Computed values

Within r2SCAN meta-GGA, rhombohedral Zr₃WRe₅(10-10) (space group #166) is found to have a specific surface energy of 3.1 J/m2.

Within r2SCAN meta-GGA, trigonal CsNbTeO₆(10-12) (space group #149) is found to have a specific surface energy of 0.5 J/m2.

Within r2SCAN meta-GGA, β-Hf₂O(PO₄)₂(100) is found to have a specific surface energy of 0.6 J/m2.

Within r²SCAN+D4, trigonal Bi(0001) (space group #164) is found to have a specific surface energy of 0.2 J/m2. Measurements on Bi (phase not stated) find a mean surface energy of 0.5 J/m² (513 K).

Within r²SCAN+rVV10, monoclinic GdAg₁₂Cd₁₂Ga₁₁Te₃₆(001) (space group #8) (remark: may be polar) is found to have a specific surface energy of 0.4 J/m2.

Within r²SCAN+rVV10, the (331) surface of TlSbO3 (space group Fd-3m) (remark: may be polar) is found to have a specific surface energy of 1.2 J/m2.

hexagonal Ta₂GeC(20-21) (space group #194) was studied in r2SCAN meta-GGA, where its specific surface energy equals 2.1 J/m2.

tetragonal ThSiC₂(110) (space group #122) was studied in r2SCAN meta-GGA, where its specific surface energy equals 1.3 J/m2.

Within r²SCAN+rVV10, the (331) surface of Sr (space group Fm-3m) (remark: perhaps lowered by a distortion) is found to have a specific surface energy of 0.5 J/m2.

Within r²SCAN+rVV10, cubic Rh₂InGa(210) (space group #225) is found to have a specific surface energy of 1.7 J/m2.

orthorhombic HfNiSi(101) (space group #62) (spin polarization neglected) was studied in r2SCAN meta-GGA, where its specific surface energy equals 2.3 J/m2.

Within DFT (PBEsol), hexagonal Ta₂C(0001) (space group #186) is found to have a specific surface energy of 2.9 J/m2.

Within r²SCAN+rVV10, tetragonal Cu₂AuTaTe₄(102) (space group #111) is found to have a specific surface energy of 0.7 J/m2.

Within r2SCAN meta-GGA, rhombohedral SrLa₆ThZr₆N₁₄(10-11) (space group #148) is found to have a specific surface energy of 1.1 J/m2.

Within r2SCAN meta-GGA, tetragonal LiCu₂Se₂(101) (space group #113) is found to have a specific surface energy of 0.4 J/m2.

orthorhombic Mn₅Ge(010) (space group #65) was studied in r2SCAN meta-GGA, where its specific surface energy equals 1.6 J/m2.

Within r2SCAN meta-GGA, cubic Hf₂RePt(211) (space group #225) is found to have a specific surface energy of 2.4 J/m2.

Within r2SCAN meta-GGA, cubic Hf₃N₄(211) (remark: may be polar) is found to have a specific surface energy of 2.2 J/m2.

The (11-20) surface of Mg2Ni3Pt (space group P63/mmc) was studied in r2SCAN meta-GGA, where its specific surface energy equals 1.7 J/m2.

rhombohedral Fe₃Ni₃In₂N₂(10-11) (space group #166) was studied in r2SCAN meta-GGA, where its specific surface energy equals 1.4 J/m2.

Within r2SCAN meta-GGA, the (10-12) surface of Na3Ge3TaSi2O14 (space group P321) is found to have a specific surface energy of 1.1 J/m2.

rhombohedral ThMo₆Se₈(21-31) (space group #148) was studied in r2SCAN meta-GGA (remark: perhaps lowered by a distortion), where its specific surface energy equals 0.8 J/m2.

trigonal Bi₂MgO₆(11-21) (space group #162) was studied in r2SCAN meta-GGA, where its specific surface energy equals 0.6 J/m2.

triclinic Mg₁₅BeSnSi₁₅As₂₄P₈(110) (space group #1) was studied in r2SCAN meta-GGA (remark: may be polar), where its specific surface energy equals 0.8 J/m2.

Within r2SCAN meta-GGA, the (210) surface of ScRu2Al (space group Fm-3m) is found to have a specific surface energy of 2.1 J/m2.

Within r2SCAN meta-GGA, orthorhombic Rb₂HgH₄(001) (space group #62) is found to have a specific surface energy of 0.2 J/m2.

tetragonal Sr₂ZrTiN₄(100) (space group #129) was studied in r2SCAN meta-GGA, where its specific surface energy equals 1.2 J/m2.

Within r2SCAN meta-GGA, rhombohedral Ba₂Ir₅Ga₂(10-14) (space group #166) is found to have a specific surface energy of 1.2 J/m2.

monoclinic Ta₅C₃N₃(13-3) (space group #12) was studied in r2SCAN meta-GGA, where its specific surface energy equals 1.4 J/m2.

Within r2SCAN meta-GGA, tetragonal YCo₂B₂(001) (space group #139) (spin polarization neglected) is found to have a specific surface energy of 2.0 J/m2.

Within r2SCAN meta-GGA, cubic MgHg₃Se₄(310) (space group #215) (remark: perhaps lowered by a distortion) is found to have a specific surface energy of 0.2 J/m2.

tetragonal AlWO₄(001) (space group #113) was studied in r²SCAN+U, where its specific surface energy equals 1.9 J/m2.